sodium niobium nitride (NaNbN2) (#166) | r2SCAN meta-GGA | ΔE (chalcopyrite − this phase) 14 meV per atom